We ran OFR2 on the strontium lanthanum scandium selenide Sr3La3ScSe8 in R-3m and found that its density of states within about 0.4 eV of the Fermi level is 0.401 states/eV per atom.
We ran PBEsol on chlorine incorporated on the oxygen sublattice (Cl_O) (site 1 of 2) in calcium vanadium oxide Ca2VO3 in Immm (1 out of 24) and found that its net spin moment of the cell is 1 μB and its largest spin moment on one atom is 2.448 μB.
We ran HSE06 on titanium incorporated on the calcium sublattice (Ti_Ca) in intermetallic CaMg2La in Fm-3m (1 out of 8) and found that its density of states within about 0.4 eV of the Fermi level is 0.681 states/eV per atom, its spin polarisation near the Fermi level is -0.61 %, its net spin moment of the cell is 1.912 μB and its largest spin moment on one atom is 1.839 μB.
When iron incorporated on the cobalt sublattice (Fe_Co) (site 1 of 2) in intermetallic Ta2Ru3Co3 in Pmm2 (1 out of 12) is calculated with PBEsol, the density of states within about 0.4 eV of the Fermi level is 1.125 states/eV per atom, the spin polarisation near the Fermi level is -3.90 %, the net spin moment of the cell is 2.214 μB and the largest spin moment on one atom is 1.593 μB.
We ran r2SCAN on vanadium incorporated on the platinum sublattice in B20 PtAl (1 out of 16) and found that its substitution energy is 2.0 eV.
When a (001) slab of sodium uranium oxide Na4UO5 in I4/m (d_slab = 9.2 Å) is calculated with N12, the ionization potential is 3.9 eV.
When cadmium incorporated on the silicon sublattice (Cd_Si) in α-cristobalite silicon(IV) oxide in P41212 (1 out of 8) is calculated with PBEsol, the substitution energy is 10.4 eV.
We ran r2SCAN on the (100) surface of V7W2Mo2 in C2/m (5.4 Å film) and found that its density of states within about 0.2 eV of the Fermi level is 1.247 states/eV per atom.